With r²SCAN+rVV10 shifted to the HSE06 gap, we obtain for Rb<sub>3</sub>NaAu<sub>2</sub>Bi<sub>2</sub> (#6) a n(589 nm) at 24° from the a axis of 2.97, an index of refraction for b-polarized light (589 nm) of 4.99 and a n(589 nm) at 43° from c of 5.23.
With r²SCAN shifted to the HSE06 gap, we obtain for Na2CaTeS4 (Imma) a n (E ∥ a, λ = 589 nm) of 3.64, an index of refraction for b-polarized light (589 nm) of 3.10 and a n<sub>c</sub>(589 nm) of 3.33.
With r²SCAN+rVV10 shifted to the HSE06 gap, we obtain for MnSb<sub>2</sub>Se<sub>4</sub> (#12) a n(589 nm) at 5° from c of 4.30, a refractive index at 589 nm nearly normal to the bc plane of 4.75 and an index of refraction for b-polarized light (589 nm) of 5.16.
Calculations on HgGa<sub>2</sub>I<sub>2</sub> (#166) with r²SCAN+rVV10 shifted to the HSE06 gap yield an ordinary-ray index of refraction at a wavelength of 589 nm of 5.32 and a n<sub>c</sub>(589 nm) of 3.77.
With r²SCAN+rVV10 shifted to the HSE06 gap, we obtain for Li2SrCaCl6 (R3) an ordinary-ray index of refraction at a wavelength of 589 nm of 1.72 and a n<sub>c</sub>(589 nm) of 1.70.
With r²SCAN+rVV10 shifted to the HSE06 gap, we obtain for C<sub>8</sub>H<sub>7</sub>IO<sub>2</sub>Ru (#2) a n(589 nm) at 36° from c of 1.90, a real part of the refractive index at 589 nm with the electric field 37° off the b axis of 1.92 and a n(589 nm) at 19° from the a axis of 2.07.
With r²SCAN+rVV10 shifted to the HSE06 gap, we obtain for CsNp<sub>2</sub>Cl<sub>6</sub> (#12) an index of refraction for b-polarized light (589 nm) of 1.52, a n(589 nm) at 44° from c of 1.67 and a n(589 nm) at 42° from the a axis of 1.82.
With r²SCAN+rVV10 shifted to the HSE06 gap, we obtain for CsTbZnSe<sub>3</sub> (#63) a n (E ∥ a, λ = 589 nm) of 2.47, an index of refraction for b-polarized light (589 nm) of 2.33 and a n<sub>c</sub>(589 nm) of 2.48.